Formula	Space group	System	Method	Remark	Result
β-Ga2O3	C2/m	Sn on Ga's site next to Zn on Ga's site, charge +1, spin 1/2, on the Ga site with 4 O at a mean 1.84 Å and the Ga site with 6 O at a mean 2.00 Å, about Cs symmetry, nucleus: O with 1 Zn at 2.02 Å and 2 Ga at 2.05 Å, with the most spin	HSE06	-	l = 1 component of the spin population in the atom's PAW sphere 0.696 electrons
pristine Al(111)	-	ordered monolayer of the phosphonic acid C6H7O3P (R-PO(OH)2 → RPO3* + H2, R = phenyl)	optB88-vdW on rev-vdW-DF2 geometries	this kind of calculation missed its lab check; at one density or more, the molecules pull a cation off the surface, and may etch it	grafting density σ with minimum energy per molecule (σ = 3.63, 4.15 or 4.84) 4.84 molecules/nm²
Si28B6P4O75 model of BPSG with three B and two P for every 14 Si	-	reaction Si-O + H2S → Si-SH + H-O of one molecule with one Si-O bond, one bond selected for low E_TS, r = 1.62 Å, CN(attacked Si) = 4 O, CN(leaving O) = 2 Si, θ(Si–O–Si) = 144°	PBE0-D3(BJ) on r²SCAN+rVV10 geometries	the same calculation in r2SCAN+rVV10 missed its lab check on reaction energies; the glass is a bond-switching model	ΔE_r with respect to the isolated gas molecule and the empty glass host (exothermic if < 0) 0.46 eV
antipolar orthorhombic (Pbca) ZrO2	-	clamped to the polar phase's (101) plane at -3% biaxial strain, in its own lowest orientation	HSE06 on r²SCAN+rVV10 geometries	not checked against measurements	highest occupied level relative to that of the polar Pca2_1 film, aligned at the anions -0.06 eV; CBM relative to the polar Pca21 film's CBM, anion-aligned -0.08 eV